Formula & Space group & System & Theory & Result \\
\hline
Ti$_{2}$Ir$_{2}$Sn & P4/mbm & V$_\text{Ir}^{0}$, 30-atom supercell & rMS-RPBEl & density of states within about 0.4 eV of the Fermi energy 0.504 states/eV per atom \\
Mn & Fm-3m & - & HSE03 & density of states within about 0.4 eV of the Fermi energy 0.783 states/eV per atom \\
Hf2WGa2 & P4/mbm & neutral Hf-on-Ga antisite, 30-atom cell & optPBE-vdW & density of states within about 0.4 eV of the Fermi energy 0.598 states/eV per atom \\
Ta$_{2}$N & P-31m & Bi$_\text{Ta}$, on 1 of 18 sublattice sites & HSE06 & density of states within about 0.4 eV of the Fermi energy 0.311 states/eV per atom \\
ZrTiSe3Te & P3m1 & neutral Te vacancy, 54-atom cell & vdW-DF2 & density of states within about 0.4 eV of the Fermi energy 0.421 states/eV per atom \\
TaNi$_{3}$ & P6$_{3}$/mmc & Ta$_\text{Ni}^{0}$, 24-atom supercell & r²SCAN+rVV10 & density of states within about 0.4 eV of the Fermi energy 0.577 states/eV per atom \\
Co$_{2}$PdSi$_{2}$ & P4/mbm & - & optB88-vdW & density of states within about 0.4 eV of the Fermi energy 0.540 states/eV per atom \\
CaMg$_{2}$Pt & Pnma & Li$_\text{Mg}$, on 1 of 16 sublattice sites & r²SCAN & density of states within about 0.4 eV of the Fermi energy 0.463 states/eV per atom \\
Nb$_{4}$B$_{2}$SnAs & P-6m2 & Mo$_\text{Nb}$ (site 1 of 2), on 1 of 16 sublattice sites & BEEF-vdW & density of states within about 0.4 eV of the Fermi energy 0.365 states/eV per atom \\
B2 CoGa & Pm-3m & Hg$_\text{Ga}$, on 1 of 16 sublattice sites & AM05 & density of states within about 0.4 eV of the Fermi energy 0.615 states/eV per atom \\
Hf$_{5}$Ge$_{3}$ & P6$_{3}$/mcm & In$_\text{Hf}$ (8-fold site), on 1 of 20 sublattice sites & LDA & density of states within about 0.4 eV of the Fermi energy 0.561 states/eV per atom \\
Ag$_{5}$Al$_{3}$ & P-4m2 & Si$_\text{Al}$ (next to 8 Ag and 4 Al), on 1 of 12 sublattice sites & r²SCAN & density of states within about 0.4 eV of the Fermi energy 0.269 states/eV per atom \\
NiAl$_{2}$O$_{4}$ & I4$_{1}$/amd & Ta$_\text{Ni}$, on 1 of 4 sublattice sites & HSE06 & density of states within about 0.4 eV of the Fermi energy 0.000 states/eV per atom; total magnetic moment per cell 3 Bohr magnetons; largest single-site spin moment (m$_{max}$) 1.445 Bohr magnetons \\
Ba$_{3}$LaTa$_{2}$O$_{9}$ & P-3m1 & - & HSE12s & density of states within about 0.4 eV of the Fermi energy 0.192 states/eV per atom \\
AuCu$_{7}$Sn$_{8}$ & P-3m1 & V$_\text{Cu}^{0}$ (site 4 of 4), 48-atom supercell & r²SCAN & density of states within about 0.4 eV of the Fermi energy 0.325 states/eV per atom \\
WCo & P-1 & - & r²SCAN & density of states within about 0.4 eV of the Fermi energy 0.839 states/eV per atom \\